[HSE06@PBE] tetragonal Hf3ZrO8 in P-4m2: theoretical smallest direct gap = 6.416 eV
[PBE+D3(BJ)] BiSb3SeTe5 in R3m, -1.5% uniaxial strain along [001] (remark: doubtful: the gap is so narrow that the bands may be crossed or inverted): theoretical smallest direct gap = 0.118 eV
[LDA] MgHgZnTe3 in P3m1: average volume per atom = 31 A^3/atom
[PBEsol] monoclinic La4O4SSe in P2/m, ε_biax = +3.6% in the (001) plane: maximum first-shell bond length around selenium = 3.163 angstrom, strain perpendicular to the (001) plane = -3.144 %
[SevenNet-0 (machine-learned potential)] cubic SrSn3Te4 in Pm-3m (remark: without LO-TO splitting): highest phonon wavenumber at q = 0 (without LO–TO splitting) = 121 1/cm
[PBE] trigonal TaNbCN in P3m1, ε_biax = +1.2% in the (0001) plane: average volume per atom = 14 A^3/atom
[PBE] half-Heusler YNiBi, ε_biax = -1.5% in the (001) plane: average volume per atom = 22 A^3/atom
[PBE] orthorhombic IrOS in Cmmm: length of lattice vector a = 6.415 angstrom, unit cell dimension b = 7.698 angstrom, c-axis length = 3.401 angstrom, ρ = 9.503 g/cm³, nearest-neighbor distance averaged over all atoms = 2.121 angstrom